Simulation summary

## ordered Mg0.5Zn1.5AgF5 in Cm
PBEsol results
S-wave velocity of the polycrystalline material: 2.007 km s⁻¹
Θ_D (elastic): 287.9 K

## ScIn3Ga4O12 in C2/m
MACE-MPA-0 (machine-learned potential) results
S-wave velocity of the polycrystalline material: 3.424 km s⁻¹
Θ_D (elastic): 500.1 K

## HfZr4BN4 in Cm
PET-MAD-S 1.6 (machine-learned potential) results
S-wave velocity of the polycrystalline material: 4.339 km s⁻¹
Θ_D (elastic): 615.1 K

## MgPb2SSe2 in Imm2
PBEsol results
S-wave velocity of the polycrystalline material: 1.965 km s⁻¹
Θ_D (elastic): 223.8 K

## Pd8Cd5Au3Bi2 in Cm
MACE-MPA-0 (machine-learned potential) results
S-wave velocity of the polycrystalline material: 1.225 km s⁻¹
Θ_D (elastic): 156.4 K

## Ag3AuCd2O8 in P-1
MACE-MPA-0 (machine-learned potential) results
S-wave velocity of the polycrystalline material: 2.118 km s⁻¹
Θ_D (elastic): 300.0 K

## ordered Na0.5Li0.5MnCl3 in R3
SevenNet-0 (machine-learned potential) results
S-wave velocity of the polycrystalline material: 1.907 km s⁻¹
Θ_D (elastic): 224.5 K

## Cu6BiSbTe8 in Amm2
MACE-MPA-0 (machine-learned potential) results
S-wave velocity of the polycrystalline material: 1.255 km s⁻¹
Θ_D (elastic): 137.3 K